Task: estimate the binary-encounter-Bethe (BEB) theory on Hartree-Fock orbitals with an ωB97M-V threshold result for gaseous CH2C≡CH (name: propargyl radical) (remark: not checked against measurements).
Answer: electron energy at the ionization cross section maximum 72 eV

Q: What does HSE06-D3(BJ)//r2SCAN+rVV10 give for the reaction [C2H3O2]* + HfCp(OMe)3 → OMe* + [C2H3O2]Hf(C5H5)(OMe)2 (HfCp(OMe)3 = (cyclopentadienyl)trimethoxohafnium) at a full inhibitor layer of acetic acid (bound by AcOH + NH2* → C2H3O2* + NH3; 4.3 per nm²) on amorphous Si3N4 with 4.3 NH2 and 4.3 NH per nm² (1.16 nm² cell) (remark: not checked against measurements; a higher saddle may lie on the way; from a constrained structure, not a true saddle; its edge-sharing tetrahedra may be unusually reactive; one patch of a glass that a learned potential made; the slab has a lower form)?
A: The saddle-point energy relative to the isolated reactants is 0.72 eV and the activation barrier from the adsorbed state is 1.43 eV.

Q: What does HSE06 hybrid DFT give for the fluorine–lithium complex (FO–LiZn) in InGaZnO4 [P2/m] (Ga and Zn ordered in rows, charge +2, spin 1, on the O site with 3 In and 1 Zn at a mean 2.12 Å, about C1 symmetry, nucleus: F with 1 Li at 2.04 Å and 3 In at 2.29 to 2.33 Å, part of the defect, 2.79 Å from the atom with the most spin) (remark: in a test radical the isotropic part was over 25% off the all-electron value)?
A: The principal value of A(¹⁹F) with the smallest magnitude is 0.66 MHz, the ¹⁹F principal hyperfine coupling constant (intermediate in magnitude) is 10.4 MHz, the ¹⁹F principal hyperfine coupling constant (largest in magnitude) is -11.1 MHz and the A_FC^core(¹⁹F) is -5.72 MHz.

Task: estimate the HSE06 ΔSCF on r2SCAN geometries result for F on C's site in 4H-SiC [P63mc] (4H polytype, charge -1, on the C site with 4 Si at 1.88 to 1.90 Å, atom: C with 4 Si at 1.85 to 1.89 Å, 2.6 Å from the defect) (remark: such values missed their lab check).
Answer: C 1s core-level shift relative to the same site in the perfect crystal -0.56 eV and C 1s core-level binding energy shift relative to the average over C sites in the perfect crystal -0.54 eV

Q: What does DD-PBE0 on r2SCAN geometries give for Na interstitial in amorphous SiBCN with an H content of 8% (charge +1, mean over cells) (remark: not checked against measurements; the glass is a bond-switching model; the guest binds to a flaw of the glass in some cells)?
A: The migration energy barrier to a distance of 10 Å, referenced to the lowest site is 1.02 eV.

Task: estimate the r2SCAN with HSE06 band edges result for interstitial B in rutile GeO2 [P42/mnm] (in the growth that favours it most, with chemical potentials relative to the elements of -2.26 eV for B) (remark: a lower state may be missing; not checked against measurements).
Answer: formation energy in the +1 charge state with the Fermi level at the valence band maximum 1.75 eV

Q: What does scalar-relativistic MP2 give for an isolated pair of neutral Tc and Lu atoms (lowest electronic state found, head-on collision, by centre-of-mass energy) (remark: not checked against measurements; less sure, as one determinant describes the pair poorly; far from CCSD(T), as second order isn't enough)?
A: The closest-approach distance at 1 eV is 1.675 Å and the closest-approach distance at 3 eV is 1.610 Å.

Q: What does HSE06-D3(BJ)//r2SCAN+rVV10 give for the reaction O-H* + HfCl4 → O-HfCl3* + HCl at a full inhibitor layer of butylphosphonic acid (bound by BuPO3H2 + OH* → PC4H10O3* + H2O; 0.7 per nm²) on amorphous SiO2 with a methylated surface, used as a model of SiOCH, having 2.8 Si-CH3 and 1.4 OH per square nanometer (1.45 nm² cell) (remark: not checked against measurements; one patch of a glass that a learned potential made; the slab may have a lower form)?
A: The saddle-point energy relative to the isolated reactants is 0.12 eV, the activation barrier from the adsorbed state is 1.86 eV, the increase in TS energy caused by the inhibitor, relative to the uninhibited surface, each at its best site is 0.51 eV, the reaction energy from the separated reactants to the adsorbed products is -0.20 eV and the overall energy change of reaction from isolated reactants to isolated products is 0.12 eV.

Task: estimate the PBE0-D3(BJ)/SMD//B3LYP-D4 result for the aqueous Si-N bond-breaking etch reaction between two HF molecules and the Si(NHSiH3)3-NH2 cluster model of SiN_x (3 further explicit waters, etchant at 1 mol/L, its parts already together, associative path) (remark: this method missed its lab check; ωB97M-V's Si-N barriers are far below those from measured etch rates).
Answer: maximum Gibbs energy rise from the reactants or any minimum to a later transition state at 25 °C 35.5 kJ/mol and common logarithm of the transition-state theory (TST) rate per bond per second with 1 molar pre-associated etchant at 25 °C 6.6

Q: What does HSE06 on r2SCAN+rVV10 geometries give for hexagonal Al0.75Sc0.25N (layered, basal planes fixed flat) with site occupancies of 8.33% Zn (cation) and 8.33% O (anion) (stress-free, one quasi-random Al32Sc12Zn4N44O4 cell) (remark: not checked against measurements)?
A: The energy relative to the wurtzite-type (B4) structure is 131.6 meV per formula unit.

Task: estimate the optB88-vdW//rev-vdW-DF2 result for the reaction C2H5* + O* → CH3CH* + OH* on Ir(211) (remark: not checked against measurements).
Answer: ΔE_rxn (species adsorbed separately) -0.24 eV

Q: What does DD-RSH-CAM give for a substitutional rhenium impurity at the gallium site (ReGa) in GaN (remark: a further charge may be stable)?
A: The maximum stable charge state, q_max is 4 e and the q_min (lowest stable charge state) is 0.00 e.

Task: estimate the LC-ωPBE-D3(BJ)/SMD//B3LYP-D4 result for neutral Si–N hydrolysis of Si(OH)3-NHSi(OH)3 (Si3N4 cluster model) in water (3 further explicit waters, in pure water, associative path) (remark: this method missed its lab check).
Answer: Gibbs free energy of the product complex relative to the separated reactants at 25 °C -23.6 kJ/mol

Task: estimate the r2SCAN+rVV10 result for the reaction B-O + HF → B-F + H-O of one molecule with one B-O bond in Si28B6P4O75 glass (a borophosphosilicate with Si, B and P in the atomic proportions 14:3:2) (at one 1.36 Å bond picked as typical, with the attacked B bonded to 3 O, and the leaving O to 1 B and 1 Si at an angle of 124° to the bond, in the product) (remark: the glass is a bond-switching model; the attacked bond doesn't fully break).
Answer: distance of the departing oxygen atom from the attacked boron atom 1.69 Å, separation between the B under attack and the incoming molecule's F 1.38 Å, distance d(F–H) between the molecule's F and the H being transferred 3.00 Å and distance between the leaving O and the transferred H 0.97 Å

Task: estimate the r2SCAN-D4//ωB97X-D3(BJ) result for the ionizing electron–B(GeH3)Cl2 collision in the gas phase that yields the BCl2 cation, a neutral GeH3 fragment and 2 free electrons (remark: not checked against measurements).
Answer: thermochemical threshold at 0 K 10.69 eV

Task: estimate the r2SCAN-D4//ωB97X-D3(BJ) result for the gas-phase dissociative ionization e⁻ + GeHFCl → GeHF⁺ + Cl + 2 e⁻ (remark: not checked against measurements).
Answer: thermochemical threshold at 0 K 12.43 eV